DFT results

Si2Te5 (C2/m)
functional: DFT (r2SCAN)
average nearest-neighbor distance at the 3-coordinate Si site: 2.604 Å